Calculated properties

orthorhombic Sr2Au5Al5 (Pmmm, orthorhombic), Ga substituting for Al (next to 3 Al and 5 Au), 1 out of 10; TPSS (remark: doubtful: it includes the strain energy of another functional's geometry); substitution energy 0.13 eV
PdPbF6 (R-3), O substituting for F, 1 in 24; SevenNet-0 (machine-learned potential); substitution energy 2.45 eV
hexagonal CaPd4Ga6 (P-6m2, hexagonal), Ni substituting for Pd (9-fold site), 1 out of 12; hybrid DFT (HSE06); substitution energy 0.54 eV
monoclinic Zr5TiN6 (C2/m, monoclinic), Hf substituting for Zr (site 1 of 3), 1 out of 15; PET-OMat-S (machine-learned potential); substitution energy -0.06 eV
trigonal LiNbO3, Ir substituting for Nb, 1 out of 8; BLYP (remark: doubtful: it includes the strain energy of another functional's geometry); substitution energy 8.39 eV
rhombohedral V2Mn3Ru3 (R3m, rhombohedral), Ag substituting for Ru (site 2 of 3), 1 out of 12; DFT (PBEsol) (remark: doubtful); substitution energy 1.78 eV
orthorhombic NaC (Immm, orthorhombic), Mg substituting for Na, 1 out of 16; hybrid DFT (HSE06) (remark: doubtful: it includes the strain energy of another functional's geometry); substitution energy 1.37 eV
Ga7AlTe4Se4 (P3m1), Pb substituting for Ga (site 5 of 7), 1 in 21; optB86b-vdW (remark: doubtful: it includes the strain energy of another functional's geometry); substitution energy 1.50 eV